Q: What does HSE06 on r²SCAN geometries give for a Zn atom (neighbours O at 1.91, 2.06, 2.06 and 2.22 Å; H at 1.61 Å; nearest metal In at 2.94 Å; 1.61 Å from the defect) at interstitial H (charge 0; as H on metal; nearest metals Zn at 1.6 Å, In at 2.0 Å, Zn at 2.5 Å, Zn at 2.7 Å and Ga at 3.0 Å) in InGaZnO4 (amorphous) (remark: a learned potential made the glass; the structure isn't a minimum in HSE06; this form is never the stable one in HSE06)?
A: The N_s↑ − N_s↓ in the atom's PAW sphere is -0.001 electrons, the l = 1 projected spin population in the atom's PAW augmentation sphere is -0.003 electrons and the d contribution to the atomic spin moment inside the PAW sphere is 0.088 electrons.

Task: estimate the HSE06 on r²SCAN geometries result for a Ga atom (neighbours O at 1.89, 1.93, 1.94 and 1.99 Å; H at 1.62 Å; nearest metal Ga at 2.78 Å; 1.62 Å from the defect) at an O vacancy holding one H (charge 0; as H on metal; the missing O was bonded to 3 Ga; nearest metals Ga at 1.8 Å, Ga at 2.0 Å, Ga at 2.2 Å, Ga at 3.2 Å and Ga at 3.3 Å) in Ga2O3 (amorphous) (remark: a learned potential made the glass; this form is never the stable one in HSE06).
Answer: N_s↑ − N_s↓ in the atom's PAW sphere 0.023 electrons, l = 1 projected spin population in the atom's PAW augmentation sphere 0.024 electrons and d contribution to the atomic spin moment inside the PAW sphere 0.004 electrons

Task: estimate the HSE06 on r²SCAN geometries result for a Zn atom (neighbours O at 1.90 and 1.93 Å; nearest metal Zn at 2.69 Å; 2.02 Å from the defect) at an O vacancy (charge +1; the missing O was bonded to 1 In and 4 Zn; nearest metals Zn at 2.0 Å, Zn at 2.0 Å, Zn at 2.0 Å, In at 2.5 Å and Zn at 2.7 Å) in amorphous In-Zn oxide (In:Zn = 1:5) (remark: a learned potential made the glass; it may ionize in a larger cell; this form is never the stable one in HSE06).
Answer: N_s↑ − N_s↓ in the atom's PAW sphere 0.031 electrons, l = 1 projected spin population in the atom's PAW augmentation sphere 0.029 electrons and d contribution to the atomic spin moment inside the PAW sphere 0.010 electrons

Task: estimate the HSE06 on r²SCAN geometries result for a Zn atom (neighbours O at 1.95, 2.00, 2.07 and 2.14 Å; nearest metal Ga at 2.98 Å; 4.01 Å from the defect) at an O vacancy (charge +1; the missing O was bonded to 2 Ga and 1 Zn; nearest metals Ga at 1.5 Å, Ga at 2.0 Å, Zn at 2.1 Å, Ga at 3.3 Å and Ga at 3.4 Å) in amorphous gallium zinc oxide with an atomic Ga:Zn ratio of 1:1 (remark: a learned potential made the glass; this form is never the stable one in HSE06).
Answer: N_s↑ − N_s↓ in the atom's PAW sphere 0.002 electrons, l = 1 projected spin population in the atom's PAW augmentation sphere 0.002 electrons and d contribution to the atomic spin moment inside the PAW sphere 0.001 electrons

Q: What does DFT (r2SCAN) give for an In atom (neighbours O at 2.06, 2.06, 2.08, 2.17 and 2.29 Å; nearest metal Zn at 3.28 Å; 4.36 Å from the defect) at an O vacancy (charge +1; the missing O was bonded to 2 In and 2 Zn; nearest metals Zn at 2.0 Å, In at 2.0 Å, In at 2.4 Å, Zn at 2.8 Å and In at 3.4 Å) in amorphous In-Ga-Zn oxide (In:Ga:Zn = 2:1:3) (remark: a learned potential made the glass; it may ionize in a larger cell; this form is never the stable one in HSE06)?
A: The N_s↑ − N_s↓ in the atom's PAW sphere is 0.003 electrons, the l = 1 projected spin population in the atom's PAW augmentation sphere is 0.000 electrons and the d contribution to the atomic spin moment inside the PAW sphere is 0.000 electrons.

Q: What does DFT (r2SCAN) give for a Zn atom (neighbours O at 2.03, 2.03, 2.07, 2.19 and 2.23 Å; H at 1.78 Å; nearest metal In at 3.13 Å; 1.78 Å from the defect) at interstitial H (charge 0; as H on metal; nearest metals Zn at 1.8 Å, Ga at 2.7 Å, Zn at 2.9 Å, In at 2.9 Å and In at 3.2 Å) in amorphous indium gallium zinc oxide with an atomic ratio of In:Ga:Zn = 1:1:2 (remark: a learned potential made the glass; the structure isn't a minimum in HSE06; this form is never the stable one in HSE06)?
A: The N_s↑ − N_s↓ in the atom's PAW sphere is 0.001 electrons, the l = 1 projected spin population in the atom's PAW augmentation sphere is 0.017 electrons and the d contribution to the atomic spin moment inside the PAW sphere is 0.058 electrons.

Q: What does LAK on r²SCAN geometries give for an O atom (neighbours Ga at 1.89 Å (which has 4 O), Zn at 1.90 Å (3 O), Ga at 1.93 Å (4 O); 2.42 Å from the defect) at an O vacancy (charge +1; the missing O was bonded to 1 In, 2 Ga and 1 Zn; nearest metals Ga at 1.8 Å, Ga at 1.9 Å, In at 2.2 Å, Zn at 2.2 Å and In at 3.7 Å) in amorphous In-Ga-Zn oxide (In:Ga:Zn = 2:1:1) (remark: a learned potential made the glass; this form is never the stable one in HSE06)?
A: The N_s↑ − N_s↓ in the atom's PAW sphere is 0.006 electrons and the l = 1 projected spin population in the atom's PAW augmentation sphere is 0.043 electrons.

Q: What does HSE06 on r²SCAN geometries give for an O atom (neighbours Ga at 1.80 Å (which has 3 O), Zn at 1.94 Å (4 O), Zn at 2.01 Å (4 O); 1.85 Å from the defect) at an O vacancy (charge +1; the missing O was bonded to 2 Ga and 1 Zn; nearest metals Ga at 1.6 Å, Ga at 1.9 Å, Zn at 2.1 Å, Zn at 3.8 Å and Ga at 3.8 Å) in amorphous In-Ga-Zn oxide (In:Ga:Zn = 1:3:2) (remark: a learned potential made the glass; this form is never the stable one in HSE06)?
A: The N_s↑ − N_s↓ in the atom's PAW sphere is 0.006 electrons and the l = 1 projected spin population in the atom's PAW augmentation sphere is 0.064 electrons.